DFT results

With DFT-HSE06, we obtain for the H-vacancy pair (H_{i}–V_{N}) in 2H-AlN (charge -1, spin 1/2, about C1 symmetry, nucleus: N with 4 Al at 1.87 to 1.92 Å, 4.8 Å from the atom with the most spin) an isotropic part of the nitrogen-14 hyperfine tensor of 23.1 MHz, a dipolar hyperfine coupling T of ¹⁴N (A∥ = A_iso + 2T) of 1.95 MHz, a ¹⁴N nuclear quadrupole coupling constant of -0.14 MHz, an asymmetry parameter of the electric-field-gradient (EFG) tensor of 0.76, a N↑ − N↓ in the atom's Voronoi cell of 0.048 electrons and an integrated s spin density inside the atomic PAW sphere of 0.008 electrons.

With unimolecular rate theory on CCSD(T)//PBE0-D3(BJ), we obtain for gaseous SiH3N(C(CH3)(NCH(CH3)2))(CH(CH3)2) (10 Pa in 100 Pa of N2) (remark: the same calculation in ωB97M-V missed its lab check on main-group rates; faster routes may be missing) a log10 of the upper-bound overall first-order rate of one-step unimolecular decomposition in s⁻¹ at 100 °C of -18.3, a log10 of the upper-bound overall first-order rate of one-step unimolecular decomposition in s⁻¹ at 200 °C of -10.4, a log10 of the upper-bound overall first-order rate of one-step unimolecular decomposition in s⁻¹ at 300 °C of -5.3, a log10 of the upper-bound overall first-order rate of one-step unimolecular decomposition in s⁻¹ at 400 °C of -1.7 and a temperature for an upper-limit total one-step unimolecular decomposition rate of 0.01 s⁻¹ of 390 °C.

Calculations on amorphous In2O3 containing an O_i defect (at a site where it rests at charge 0 as a peroxide ion, with O bonded to In at 2.23 Å, In at 2.31 Å, In at 2.49 Å, and O bonded to In at 2.16 Å, In at 2.43 Å) with HSE06 (relaxed in HSE06) (remark: a learned potential made the glass; not checked against measurements, and a related check on crystals missed; one site in one model) yield a correlation energy U of -0.67 eV.

With rev-vdW-DF2, we obtain for one Ti atom on a perfect, vacancy-free 1H-TaS2 ML sheet (freestanding) (where it lands, in a periodic sheet of 48 atoms) a WF, atom side of 5.29 eV.

Calculations on Hf-site Ga (GaHf) in HfO4Zr (Pc) (net spin 2 μB at charge +1 and 1 μB at charge 0, in a metastable form at charge 0) with DFT-HSE06 (remark: the same atoms are lower as another defect) yield a ΔQ (+1/0) of 3.36 amu^½ Å and a largest atom displacement on changing charge state, +1/0 of 0.24 Å.

With ωB97M-V//r²SCAN+rVV10, we obtain for HCl/a-Al2O3, clean amorphous surface (coverage 0.90 per nm², intact) (remark: not checked against measurements; one small patch, and a learned potential made the glass; at best metastable, as a reacted form is lower in r2SCAN+rVV10) an adsorption energy E_ads (negative = exothermic) of -0.60 eV.

Calculations on RuO4 adsorbed on a full inhibitor layer of (dimethylamino)trimethylsilane (bound by SiMe3(NMe2) + H* → SiC3H9* + C2H7N; 2.8 per nm²), less one molecule per cell, on amorphous SiO2 with 4.1 OH/nm² (1.45 nm² cell, gas at 10 Pa) with transition-state theory on optB88-vdW//r²SCAN+rVV10 (remark: not checked against measurements; one patch of a glass that a learned potential made; the slab has a lower form; with estimated vibrations) yield a log₁₀ of the equilibrium fractional surface coverage of the undissociated molecule at 250 °C, reactions excluded of -6.8.

With r²SCAN on r²SCAN+rVV10 geometries, we obtain for one Kr atom in phosphosilicate glass (PSG) with P:Si = 1:8 (Si32P4O74 model) (at one cell's bottleneck, in a ring of 11 Si, 1 P and 12 O atoms, centred 2.07 Å from the nearest atom of the undisturbed glass, closest contact Kr to O 2.65 Å) (remark: not checked against measurements; the glass is a bond-switching model) a permeation activation energy E_P (maximum along the most favorable pathway through the glass, measured from the free gas) of 1.67 eV and a diffusion activation energy E_D (maximum along the most favourable pathway through the glass, measured from the most stable site) of 1.74 eV.

With DFT-r2SCAN, we obtain for a free-standing 0.63 nm diameter [10-10] nanowire of MoP (P-6m2) (12 atoms per repeat, as Mo6P6) (remark: partly reconstructed from the ideal cut) a density of states at the Fermi level of 0.326 states/(eV atom).

With PBE0-D3(BJ)/SMD//B3LYP-D4, we obtain for aqueous Si–N bond cleavage in Si(NHSiH3)2F-NHSiH3 (Si3N4 cluster model) by H2O with the assistance of H2SO4 (3 further explicit waters, etchant at 1 mol/L, its parts already together, associative path) (remark: this method missed its lab check; ωB97M-V's Si-N barriers are far below those from measured etch rates) a largest free energy barrier at 25 °C measured from the reactants or any preceding on- or off-pathway minimum of 62.4 kJ mol⁻¹ and a log10 of the pseudo-first-order Eyring rate constant per bond in s⁻¹ at 25 °C and 1 mol/L preassociated etchant of 1.9.

Calculations on the gas-phase reaction Ru(C6H6)(dmbd) → Ru(dmbd) + C6H6 (dmbd: 2,3-dimethylbutadiene) with a collision-limit estimate on PBE0-D3(BJ) (remark: not checked against measurements) yield a log10 of the upper-bound first-order rate constant (s⁻¹) in the high-pressure limit at 200 °C of -13.3, a log10 of the upper-bound first-order rate constant (s⁻¹) in the high-pressure limit at 300 °C of -7.7 and a log10 of the upper-bound first-order rate constant (s⁻¹) in the high-pressure limit at 400 °C of -3.7.

Calculations on gaseous CS⁻ (doublet, anion of: carbon monosulfide) with ωB97X-D3(BJ) yield a C partial atomic charge (Hirshfeld) of -0.54 e, a S partial atomic charge (Hirshfeld) of -0.46 e, a Hirshfeld atomic spin population of carbon of 0.69 and a Hirshfeld atomic spin population of sulfur of 0.31.

Calculations on the P atom at the Σ3 twist boundary on the (110) plane of bcc Mo (substituting on the most compressed Mo site, one solute atom per 0.84 nm²) with DFT-r2SCAN (remark: this method missed its lab check) yield a segregation energy relative to a substitutional site in bulk Mo (negative = favorable segregation) of 0.03 eV.

Calculations on Sc substituting for Al at the Σ5 (210)[001] symmetric tilt grain boundary in L12 Al3Sc (2.68 solute atoms per nm²) with PBEsol + Landauer transport (remark: the same calculation in r2SCAN missed its lab check on pure metals' clean boundaries; may not be converged) yield an increase in resistance-area product over the clean boundary of 0.52 fΩ m², an area-specific resistance of 2.00 fΩ m², an average reflection probability R of 53.6 % and a Landauer conductance per unit area of 0.2684 ×10¹⁵ S/m².

With DFT-r2SCAN, we obtain for an O atom (neighbours Zn at 1.92 Å (which has 4 O), Zn at 2.03 Å (4 O), In at 2.09 Å (6 O), In at 2.28 Å (6 O); 1.77 Å from the defect) at an O vacancy (charge +2; the missing O was bonded to 1 In, 1 Ga and 2 Zn; nearest metals Zn at 1.6 Å, In at 2.3 Å, Zn at 2.3 Å, Ga at 2.7 Å and In at 3.4 Å) in a-InGaZnO4 (cooling rate 270 K/ps) (remark: such values missed their lab check; a learned potential made the glass; the sign means little, as η is near 1) an oxygen-17 quadrupolar coupling C_Q of -1.92 MHz and an EFG tensor asymmetry of 0.97.

With DFT-r2SCAN, we obtain for In on Sn's site next to interstitial H in rutile SnO2 (P42/mnm) (charge 0, C1 symmetry, local vibrational mode: the 3rd highest of 3, a bend or wag of H across its bond to O) (remark: may lie within the host's longitudinal optical band) a harmonic vibrational frequency of 796 cm⁻¹ and a harmonic vibrational frequency with ¹⁸O substituted for ¹⁶O at an O site 0.98 Å from the defect H atom of 792 cm⁻¹.